Computed values

Crystal & Symmetry & System & Theory & Remark & Result \\
\hline
ScCu$_2$Si$_2$ & I4/mmm & DFT-r2SCAN optimised crystal structure & PBEsol + Boltzmann transport with a constant mean free path & not checked against measurements & transverse orbital magnetoresistance Δρ/ρ at Bλ = 100 T nm (averaged over three axes) 0.61 %; transverse orbital magnetoresistance Δρ/ρ at Bλ = 1000 T nm (averaged over three axes) 21 %; ordinary (orbital) longitudinal magnetoresistance averaged over three axes at a field–mean-free-path product of 100 T nm 0.28 %; ordinary (orbital) longitudinal magnetoresistance averaged over three axes at a field–mean-free-path product of 1000 T nm 9.8 % \\
reaction MoF$_3$Cl$_3$(g) + e⁻ → MoF$_3$Cl$_2$⁺(g) + Cl(g) + 2e⁻ & - & - & B2GP-PLYP-D3(BJ)//ωB97X-D3(BJ) & not checked against measurements & thermochemical threshold at 0 K 11.19 eV \\
OH-covered Cu$_2$O(100) (5.6 bridging OH per nm²), a model for native Cu oxide & - & reaction Ru(tmm)(CO)3 → Ru(tmm)(CO)2* + CO (Ru(tmm)(CO)3 = tricarbonyl(trimethylenemethane)ruthenium) at a full inhibitor layer of 3-hexyne (bound by hexyne + H* → C6H11*; 2.8 per nm²), cell footprint 1.43 nm² & r²SCAN+rVV10 & not checked against measurements & ΔE, separated reactants → adsorbed products 2.00 eV \\
amorphous SiO$_2$ with 4.1 × 10¹⁴ Si-CH$_3$ groups/cm² & - & etch step (*O)2Si(CH3)2 + HF(g) + H2O(g) → (*O)SiF(CH3)2 + *OH + H2O(g) (HF breaking the Si-O back bond, with H2O as the proton's relay), Si site, starting coordination 2 O (1.64, 1.65 Å) + 2 C (1.84, 1.85 Å), rupture of the 1.65 Å bond, lateral cell area 1.45 nm² & rev-vdW-DF2//r²SCAN+rVV10 & not checked against measurements; a better way to the gas may need less; may include the release of crowding strain; one patch of a glass that a learned potential made; one site of one small amorphous model & desorption energy of the gas-phase product 0.14 eV \\
diamond cubic elemental silicon & - & Zn at a substitutional site (ZnSi), charge -1, spin 1/2, about Cs symmetry, nucleus: Si with 3 Si at 2.34 to 2.35 Å and 1 Zn at 2.50 Å, with the most spin & HSE06 hybrid DFT & - & net spin within the atom's Voronoi cell 0.310 electrons; s-orbital spin population in the atom's PAW sphere 0.017 electrons; N$_p$↑ − N$_p$↓ in the atom's PAW sphere 0.124 electrons; integrated d spin density inside the atomic PAW sphere 0.001 electrons \\
NF$_3$ adsorbed on the hydroxylated bixbyite Y$_2$O$_3$ (111) surface (3.1 bridging OH nm⁻²) & - & not dissociated, surface concentration 0.52E14 cm-2 & r²SCAN+rVV10 & not checked against measurements; at best metastable, as a reacted form is lower in r2SCAN+rVV10 & E$_{slab}$+ads − E$_{slab}$ − E$_{ads}$,free -0.45 eV \\
Rh(cyclo[C(CHCH3)CHCHCHCH])(chd) adsorbed on Rh(211) & - & chd: 1,3-cyclohexadiene & rev-vdW-DF2 & some starts fell apart, so it may be short-lived & shortest rhodium-rhodium bond from adsorbate to surface 2.57 Å; shortest C–Rh bond length between adsorbate and surface 2.11 Å; d(Rh–C) in the adsorbate 2.18 Å; maximum C-C bond length within the adsorbate 1.54 Å \\
removal of one neutral fluorine atom from CHFClBr⁺ in vacuum to leave CHClBr⁺ & - & - & ωB97M-V//ωB97X-D3(BJ) & not checked against measurements & energy change on dissociation at 0 K 2.08 eV \\
reaction IF$_7$(g) + e⁻ → IF$_6$⁺(g) + F⁻(g) + e⁻ & - & - & r²SCAN-D4//ωB97X-D3(BJ) & not checked against measurements & thermochemical threshold at 0 K 8.74 eV \\
isolated slab with 8 metal-atom layers built from bulk ferroelectric Pca21 Hf$_{0.5}$Zr$_{0.5}$O$_2$ in the (011) orientation & - & [001] polar axis, Hf and Zr on alternating atomic planes, NH$_3$ adsorbed on both surfaces at 3 per 37 Å² each & r²SCAN+rVV10 & not checked against measurements & ECoN in cation layer 7 (numbered from the positive face of the polarization) 6.6; ECoN in cation layer 8 (numbered from the positive face of the polarization) 6.7 \\
4H-SiC(1-100)/SiO$_2$ interface structure & - & Si atom (bonded to 4 C at 1.87 to 1.93 Å; 1.0 Å into the 4H-SiC from the interface) in a stack & r²SCAN ΔSCF on HSE06 geometries & atoms' shifts narrowly missed their lab check; one small model of the interface; the frozen core made Si's shifts 12% too large in test molecules & ΔBE(Si 2p) vs. the 4H-SiC interior mean 0.04 eV \\
non-crystalline In–Ga–Zn oxide with [In]:[Ga]:[Zn] = 5:1:6 & - & Zn atom (bonded to 4 O; 3.04 Å from the defect) at interstitial H (charge +1; as a hydroxyl; nearest metals In at 2.5 Å, In at 2.7 Å, In at 2.7 Å, Zn at 2.8 Å and Zn at 3.0 Å) & r2SCAN meta-GGA & such values missed their lab check; a learned potential made the glass & C_Q (e²qQ/h) of ⁶⁷Zn 32.3 MHz; quadrupolar asymmetry 0.43 \\
MoCl* → Mo* + Cl* on Si-terminated Mo$_3$Si(110) & - & - & RPBE//rev-vdW-DF2 & - & E$_{TS}$ − E$_{IS}$, with the adsorbed reactant as initial state 1.15 eV \\
InF$_3$(01-12) surface & - & reaction In(NMe2)* + 2 F* → In vacancy + InF2(NMe2)(g) at a top In atom (originally bonded to 6 F), simulation cell with a 1.17 nm² cross-section parallel to the surface & HSE06-D3(BJ)//r²SCAN+rVV10 & not checked against measurements & ΔE$_{des}$ of the etch product 4.97 eV \\
Sc(OH) + O⁺ + 2e⁻ channel in the electron ionization of gas-phase ScO(OH) & - & - & B2GP-PLYP-D3(BJ)//ωB97X-D3(BJ) & not checked against measurements & thermochemical threshold at 0 K 20.36 eV \\
decomposition of surface-bound CH$_3$CH(CH$_3$)OH to surface-bound CH$_3$C(CH$_3$)OH and hydrogen adatom on W(110) & - & - & optB88-vdW//rev-vdW-DF2 & the same calculation in rev-vdW-DF2 missed its lab check & E$_{TS}$ − E$_{IS}$, with the adsorbed reactant as initial state 0.95 eV; apparent activation barrier, referenced to the gas-phase reactant -0.14 eV \\